Relaxed structures from a DFT study of Hf on Al's site next to a vacancy of Al in AlN (P63mc)

They can include metastable forms, forms that only their symmetry keeps from distorting, and reference structures, such as a clean host or a free molecule. Many lattices were held, and may come from another functional. Learned potentials proposed many of the starting structures, and made any amorphous part.

A supercell with the defect (78 Al, 1 Hf and 80 N atoms, charge -2), relaxed in r2SCAN:
159
Lattice="-12.4285 0 0 6.2142 -5.3817 9.9579 -1.5536 13.4542 0" pbc="T T T"
Al -12.475 1.867 0.002
Al -7.753 4.5 0.012
Al -4.674 4.483 0.012
Al -1.572 4.511 0.002
Al -9.299 7.149 0.015
Al -12.426 7.168 0.001
Al -6.213 7.173 0.018
Al -3.135 7.155 0.013
Al -10.841 9.79 0.008
Al -7.755 9.851 0.012
Al -4.665 9.861 0.01
Al -9.28 12.542 0
Al -6.221 12.557 0.002
N -10.846 -0.879 1.836
N -7.762 -0.896 1.894
N -4.675 -0.89 1.905
N -1.604 -0.869 1.92
N -9.315 1.809 1.884
N -6.222 1.795 1.888
N -3.122 1.808 1.896
N -0.008 1.809 1.897
N -10.874 4.481 1.889
N -7.764 4.496 1.905
N -4.669 4.49 1.912
N -1.558 4.486 1.901
N -9.308 7.163 1.91
N -6.217 7.172 1.917
N -3.125 7.152 1.923
N 0.006 7.159 1.9
N -1.555 9.803 1.924
N -10.868 9.851 1.9
N -7.76 9.86 1.914
N -4.672 9.859 1.924
Al -1.557 11.655 2.351
Al -10.871 0.896 2.458
Al -7.773 0.901 2.488
Al -4.669 0.903 2.491
Al -1.565 0.908 2.486
Al -9.319 3.598 2.499
Al -6.222 3.587 2.502
Al -3.113 3.595 2.493
Al 0.002 3.597 2.496
Al -10.866 6.271 2.501
Al -4.682 6.278 2.543
Al -1.552 6.277 2.497
Al -9.316 8.958 2.506
Al -6.216 8.952 2.539
Al -3.114 8.954 2.502
Al 0.005 8.952 2.5
Al -10.881 11.661 2.465
Al -7.77 11.658 2.495
Al -4.675 11.663 2.495
Al -7.758 6.28 2.557
N 0.003 -1.795 4.324
N -9.322 -1.792 4.371
N -6.218 -1.782 4.389
N -3.115 -1.788 4.389
N -7.771 0.906 4.386
N -4.663 0.903 4.388
N -1.552 0.909 4.384
N 1.553 0.901 4.364
N -9.331 3.591 4.374
N -6.208 3.583 4.377
N -3.1 3.588 4.388
N 0.002 3.593 4.39
N -7.754 6.283 4.443
N -4.677 6.281 4.449
N -1.545 6.275 4.388
N 1.557 6.268 4.378
N -9.316 8.977 4.379
N -6.219 8.954 4.447
N -3.109 8.965 4.398
N 0.013 8.961 4.398
Al -1.539 -0.898 4.94
Al 1.544 -0.899 4.945
Al -7.779 -0.887 4.976
Al -4.663 -0.891 4.981
Al -9.327 1.809 4.989
Al -6.22 1.806 4.998
Al -3.106 1.794 4.978
Al 0.007 1.798 4.971
Al -4.668 4.468 4.984
Al -1.548 4.485 4.986
Al 1.565 4.491 4.993
Al -3.095 7.173 4.984
Al 0.022 7.167 4.999
Al -7.783 9.872 4.982
Al -4.655 9.872 4.98
Al -1.545 9.874 4.953
Al 1.566 9.863 4.991
Al -7.772 4.484 5.066
Al -9.317 7.173 5.067
Al -6.245 7.159 5.183
N -7.763 4.265 6.849
N 0.006 -3.585 6.865
N -6.232 -3.54 6.867
N -3.061 -3.524 6.864
N 3.093 -3.535 6.886
N -7.78 -0.874 6.874
N -4.652 -0.895 6.88
N -1.533 -0.882 6.852
N 1.536 -0.893 6.857
N -6.185 1.756 6.89
N -3.094 1.779 6.875
N 0 1.797 6.871
N 3.072 1.762 6.881
N -4.635 4.443 6.87
N -1.548 4.471 6.885
N 1.547 4.479 6.886
N -3.039 7.172 6.868
N -0.017 7.166 6.887
N 2.941 7.29 6.851
N -6.03 7.286 7.073
Al -4.568 6.239 7.408
Al -3.102 8.964 7.445
Al 0.015 8.963 7.45
Al -6.197 9.078 7.406
Al -6.229 -1.764 7.463
Al -3.082 -1.758 7.459
Al 0.002 -1.798 7.454
Al 3.094 -1.768 7.463
Al -7.777 0.925 7.463
Al -4.649 0.892 7.474
Al -1.538 0.898 7.46
Al 1.541 0.889 7.466
Al -6.236 3.588 7.465
Al -3.093 3.565 7.474
Al 0.015 3.587 7.474
Al 3.128 3.595 7.469
Al -1.524 6.265 7.476
Al 1.592 6.293 7.468
Al 3.099 8.957 7.46
N -4.687 -4.261 9.314
N -4.495 6.145 9.317
N -1.569 -4.495 9.357
N 1.546 -4.483 9.364
N 4.651 -4.461 9.383
N -0.004 -1.8 9.363
N 3.094 -1.776 9.371
N -6.238 -1.736 9.363
N -3.085 -1.749 9.361
N -4.648 0.899 9.374
N -1.536 0.893 9.361
N 1.534 0.878 9.372
N 4.648 0.912 9.373
N -3.072 3.54 9.375
N 3.062 3.536 9.386
N -6.202 3.572 9.383
N 0 3.574 9.377
N -1.533 6.262 9.378
N 1.502 6.264 9.382
Hf -6.279 7.143 9.549
N 4.485 6.172 9.643
Al -0.006 -3.592 9.948
Al 3.094 -3.575 9.951
Al -3.091 -3.531 9.95
Al -4.66 -0.888 9.955
Al 4.619 4.407 9.956
Al 3.028 7.178 9.953
